SevenNet-l3i5 (machine-learned potential) gives the (010) surface of FeAsTe (space group P21/c) (12.1 Å film) a surface energy of 0.75 J m-2.
HSE06 hybrid DFT gives the (0001) surface of Ca4Zn2Al (space group R-3m) (8.4 Å film) (remark: doubtful: it includes the strain energy of another functional's geometry) a surface energy of 0.40 J m-2.
optB86b-vdW predicts that an YAgS2(001) slab (space group P-42_1m) (film 8.2 angstroms in thickness) (remark: doubtful: it includes the strain energy of another functional's geometry) has a surface energy of 0.71 J m-2.
HSE06 hybrid DFT gives the (11-20) surface of La2AsSb (space group P63/mmc) (11.0 Å film) (remark: doubtful: it includes the strain energy of another functional's geometry) a surface energy of 0.95 J m-2.
DFT (PBEsol) gives a HfTi4C2N3(001) slab (space group C2/m) (film 9.7 angstroms in thickness) a surface energy of 2.64 J m-2.
DFT (PBEsol) predicts that a Sc7Co2Se2(010) slab (space group Imm2) (film 6.9 angstroms in thickness) has a surface energy of 1.94 J m-2.
DFT (PBEsol) predicts that a Ni4Au3(101) slab (space group I4/mmm) (film 8.2 angstroms in thickness) has a surface energy of 1.75 J m-2.
BEEF-vdW gives a Zr2TaSiC4(11-20) slab (space group P3m1) (film 8.5 angstroms in thickness) (remark: doubtful: it includes the strain energy of another functional's geometry) a surface energy of 1.47 J m-2.